Calculated properties

When Sn₄Ni₂Sr₃ (C2/m, #12) is calculated with r²SCAN (remark: metallic, and in good metals electrons carry most of the heat), the bulk-to-shear modulus ratio is 1.92, the longitudinal speed of sound is 3.78 km s⁻¹, the S-wave velocity VS is 2.10 km s⁻¹, the average acoustic velocity is 2.34 km s⁻¹, the Debye temperature (ΘD) is 233 K and the minimum lattice thermal conductivity is 0.50 W/(m·K). When C₁₁H₁₀Cl₂CuIN₂S₂ (P1̄, #2) is calculated with r2SCAN+rVV10, the average atomic basin volume of nitrogen from Bader analysis is 13.1 Å3, the average atomic basin volume of hydrogen from Bader analysis is 6.6 Å3, the average atomic basin volume of copper from Bader analysis is 14.1 Å3, the average atomic basin volume of carbon from Bader analysis is 10.2 Å3, the average atomic basin volume of sulfur from Bader analysis is 24.4 Å3 and the average atomic basin volume of iodine from Bader analysis is 48.7 Å3. When BaAgZnBi2 (I-4m2) is calculated with r2SCAN+rVV10, the CIELAB lightness L* is 74, the CIELAB a* is -1, the CIE b* is -6 and the CIELAB chroma C* is 6. When SrPb2GeTe4 (P2/m) is calculated with r2SCAN shifted to the HSE06 gap + spin-orbit coupling, the zero-frequency electronic refractive index is 4.59, the electronic part of the relative permittivity (εel) is 21.0, the refractive index n (λ = 589 nm) is 4.52, the optical birefringence (λ → ∞) is 0.121, the birefringence value (Δn) at λ = 589 nm is 0.468 and the lowest photon energy with direct absorption coefficient α_dir ≥ 1 μm⁻¹ is 0.60 eV.